Within DD-PBE0, N on O's site in amorphous Ga-Zn oxide (Ga:Zn = 1:2) (remark: a learned potential made the glass; not checked against measurements, and a related check on crystals missed; a single hole may be bound too weakly) is found to have a SD of the effective U over sites of 0.57 eV.
N on O's site in amorphous In-Ga oxide (In:Ga = 1:5) was studied in r2SCAN (remark: a learned potential made the glass; not checked against measurements, and a related check on crystals missed; a single hole may be bound too weakly), where its SD of the effective U over sites equals 0.45 eV.